an O vacancy holding one H in amorphous In-Ga oxide (In:Ga = 1:5) / HISS (remark: a learned potential made the glass; not checked against measurements; leaves out levels buried in the valence band; some of its traps are shallow in r2SCAN, and may ionise in a larger cell) / standard deviation across sites of the occupied Kohn–Sham defect state energy, in the -1 charge state: 0.47 eV
interstitial H in amorphous InGaZnO4 of low density (4.75 g/cm³) / HSE06 (relaxed in HSE06) (remark: a learned potential made the glass; not checked against measurements; leaves out levels buried in the valence band; some of its traps are shallow in r2SCAN, and may ionise in a larger cell) / standard deviation over sites of the filled Kohn-Sham defect level (charge -1, as a hydroxyl beside two trapped electrons): 0.37 eV
oxygen vacancy in amorphous In–Ga–Zn–O (In:Ga:Zn = 5:1:6) / DD-PBE0 (remark: a learned potential made the glass; may be too deep; leaves out levels buried in the valence band; some of its traps are shallow in r2SCAN, and may ionise in a larger cell) / standard deviation across sites of the occupied Kohn–Sham defect state energy, in the 0 charge state: 0.42 eV
V_O containing one H in amorphous In_2Ga_3Zn_1O_x / HSE06 (relaxed in HSE06) (remark: a learned potential made the glass; not checked against measurements; leaves out levels buried in the valence band; some of its traps are shallow in r2SCAN, and may ionise in a larger cell) / standard deviation across sites of the occupied Kohn–Sham defect state energy, in the -1 charge state: 0.37 eV
V_O defect in amorphous Ga₂O₃ / DD-PBE0 (remark: a learned potential made the glass; may be too deep; leaves out levels buried in the valence band) / standard deviation across sites of the occupied Kohn–Sham defect state energy, in the 0 charge state: 0.39 eV
interstitial H in amorphous In-Ga-Zn-O with an In:Ga:Zn atomic ratio of 1:1:4 / r2SCAN meta-GGA (remark: a learned potential made the glass; not checked against measurements; leaves out levels buried in the valence band; some of its traps are shallow in r2SCAN, and may ionise in a larger cell) / standard deviation over sites of the filled Kohn-Sham defect level (charge -1, as a hydroxyl beside two trapped electrons): 0.37 eV
oxygen vacancy in amorphous In–Ga–Zn–O (In:Ga:Zn = 10:1:1) / r2SCAN meta-GGA (remark: a learned potential made the glass; probably too shallow; leaves out levels buried in the valence band; some of its traps are shallow in r2SCAN, and may ionise in a larger cell) / standard deviation across sites of the occupied Kohn–Sham defect state energy, in the 0 charge state: 0.33 eV
H_i defect in amorphous In-Zn oxide, cation ratio In:Zn = 1:5 / DD-PBE0 (remark: a learned potential made the glass; not checked against measurements; leaves out levels buried in the valence band; some of its traps are shallow in r2SCAN, and may ionise in a larger cell) / standard deviation over sites of the filled Kohn-Sham defect level (charge -1, as a hydroxyl beside two trapped electrons): 0.39 eV
interstitial H in amorphous In-Ga-Zn-O with an In:Ga:Zn atomic ratio of 1:1:2 / HSE06 (relaxed in HSE06) (remark: a learned potential made the glass; not checked against measurements; leaves out levels buried in the valence band; some of its traps are shallow in r2SCAN, and may ionise in a larger cell) / standard deviation over sites of the filled Kohn-Sham defect level (charge -1, as a hydroxyl beside two trapped electrons): 0.31 eV
H_i defect in amorphous In-Ga oxide, cation ratio In:Ga = 3:1 / HSE06 hybrid DFT (remark: a learned potential made the glass; not checked against measurements; leaves out levels buried in the valence band; some of its traps are shallow in r2SCAN, and may ionise in a larger cell) / standard deviation over sites of the filled Kohn-Sham defect level (charge -1, as a hydroxyl beside two trapped electrons): 0.37 eV
an O vacancy in amorphous In-Ga-Zn oxide (In:Ga:Zn = 2:1:1) / HISS (remark: a learned potential made the glass; leaves out levels buried in the valence band; some of its traps are shallow in r2SCAN, and may ionise in a larger cell) / standard deviation across sites of the occupied Kohn–Sham defect state energy, in the 0 charge state: 0.43 eV
V_O defect in amorphous In₂O₃ / r2SCAN meta-GGA (remark: a learned potential made the glass; probably too shallow; leaves out levels buried in the valence band; some of its traps are shallow in r2SCAN, and may ionise in a larger cell) / standard deviation across sites of the occupied Kohn–Sham defect state energy, in the 0 charge state: 0.24 eV